* BaLa₂Co in R3m, Au at the Co position, site fraction 1/7: GGA-PBEsol density of states within about 0.4 eV of the Fermi level 1.148 states/eV per atom
* β′-MoO₃, Zr at the Mo position (site 2 of 2), site fraction 1/8: r2SCAN+rVV10 computed widest gap near the Fermi level 0.826 eV, computed gap between filled and empty levels 0.726 eV [experimental value: undoped MoO3 (α): band gap = 3.0 eV (approximate, reported values vary from 2.7 to 3.2 eV)]
* Ga₄AlBN₄Bi₂ in Cm: vdW-DF3-opt2 (remark: doubtful: it includes the strain energy of another functional's geometry) energy of formation -0.05 eV per atom
* Ti₃AuC in Cmcm, neutral vacant Au site, simulation box of 30 atoms: GGA-PBEsol density of states within about 0.4 eV of the Fermi level 0.803 states/eV per atom
* La₂PdZnAs₂O₂ in P4̄m2, neutral vacant La site, simulation box of 32 atoms: HSE density of states within about 0.4 eV of the Fermi level 0.283 states/eV per atom
* Ta₂Nb₂W₇Mo in P3m1: AM05 density of states within about 0.4 eV of the Fermi level 0.486 states/eV per atom
* CsVCl₆ in C2/m: HSE lattice constant a 10.87 Å, lattice constant b 7.376 Å, lattice constant c 8.167 Å, density 2.456 g/cm³, mean distance to the nearest neighbour 2.427 Å, β of the conventional cell 125.0 °
* YScAl2O6 in Pmn21: r²SCAN hole mass (harmonic mean over directions) 1.103 m_e, shear modulus (Hill average) 126.1 GPa, Young's modulus (Hill average) 317.4 GPa, energy of mixing from ScAlO3 and YAlO3 in the Pnma structure 15.24 meV/atom, Poisson's ratio (Hill average) 0.258, longitudinal speed of sound in a polycrystal 8.955 km/s
* ScIn2Ga3N6 in P3m1, Ge substituting for N (next to 3 Ga and 1 Sc), 1 in 24: AM05 computed gap between filled and empty levels 0.000 eV
* Eu₂CN₂Cl₂ in C2/m, (1 0 0) surface plane, 9.4 Å thick film: HSE12 computed band gap 2.49 eV
* 4H-SnS2 in P63mc, Pt substituting for Sn, 1 in 8: HSE (remark: doubtful: it includes the strain energy of another functional's geometry) substitution energy -0.22 eV
* Rb₂SnZn₂Te₄ in C2/m: r²SCAN computed band gap 0.63 eV
* Nb₄IrRhAl₆ in P3̄m1: MS-B86bl density of states within about 0.4 eV of the Fermi level 0.542 states/eV per atom, energy of mixing from Nb2IrAl3 and Nb2RhAl3 in the P63/mmc structure 0.405 meV/atom
* TiPtNiZn in I4̄m2, Ta at the Ti position, site fraction 1/8: HSE substitution energy 1.27 eV
* CaTl₂Br₄ in P1̄, neutral vacant Tl site, simulation box of 35 atoms: HSE computed widest gap near the Fermi level 4.099 eV, computed gap between filled and empty levels 0.000 eV
* HfTi2Ga2 in P4/mbm, (100) surface, 14.4 Å film: WC work function 3.97 eV
* Mg₄ZnS₄Se in Cm: GGA-PBEsol volume 22.5 Å³ per atom
* TaNb₂Rh₃ in P4/mmm, vanadium at the Ta position, site fraction 1/4: r²SCAN substitution energy 0.20 eV
* TaPd in P4/nmm, (100) surface, 9.8 Å film: GGA-PBEsol density of states within about 0.2 eV of the Fermi level 0.945 states/eV per atom
* Ru₂CoNiGe₄ in Cm, (0 1 0) surface plane, 9.3 Å thick film: HSEsol (remark: doubtful: it includes the strain energy of another functional's geometry) surface energy 2.00 J/m²
* TiAgAl₅ in Cm: r²SCAN lattice constant a 5.055 Å, lattice constant b 2.921 Å, lattice constant c 15.63 Å, density 4.207 g/cm³, mean distance to the nearest neighbour 2.777 Å, mean distance from Ag to its 6 nearest neighbours 2.770 Å
* MgCrO₃ in R3̄, (0001) surface plane, 9.1 Å thick film: DFT-LDA work function 6.36 eV
* RbKAuP in Ama2: GGA-PBEsol computed widest gap near the Fermi level 0.847 eV, computed gap between filled and empty levels 0.847 eV
* AgSO₄ in P1̄, neutral O self-interstitial, simulation box of 36 atoms: GGA-PBEsol density of states within about 0.4 eV of the Fermi level 0.302 states/eV per atom
* Hf₆Fe₅Ni in Immm: HSEsol density of states within about 0.4 eV of the Fermi level 0.396 states/eV per atom
* InBi₃Te₄ in I4/mmm, (1 0 0) surface plane, 6.4 Å thick film: GGA-PBEsol surface energy 0.27 J/m²
* La₄PtNiPd₂ in Pmm2: HISS computed band gap 0.00 eV
* Hf₄ZrCo₅ in P4/mmm: MACE-MPA-0 (machine-learned potential) bulk modulus 139 GPa
* Mg₂Ag₂In, slab cut parallel to the (100) plane, slab thickness of about 8 Å, surface indexed in the ordered cell: GGA-PBEsol density of states within about 0.2 eV of the Fermi level 0.396 states/eV per atom
* CuBC₄N₄ in P4̄3m, Ru at the Cu position, site fraction 1/4: PBEsol+DMFT largest lasting moment of a d shell in the paramagnet 2.518 μB, largest instantaneous moment of a d shell 2.663 μB
* Ti in P6/mmm, (101̄1) surface plane, 6.8 Å thick film: r2SCAN+rVV10 work function 4.14 eV [experimental value: Ti (P63/mmc): work function = 4.33 eV (clean surface in vacuum)]
* Y4SiPSe2 in P2/m: TM energy of formation -1.67 eV per atom